First-principles data

According to r2SCAN, the recoil ejection of O from the surface of fluorinated α-Al2O3(0001) (5.1 terminal + 5.1 bridging F nm⁻²) (O atom 2.37 Å below the topmost atom, with 3 O-Al bonds to the surface, recoil along the outward surface normal, 1.37 nm² cell, 0 K) has a mean oxygen-aluminum bond length to the surface before the kick of 1.81 angstrom, a Bader charge on the kicked O atom before the kick of -1.63 e and an avg. Bader charge (bonded Al neighbors, pre-kick) of 2.51 e.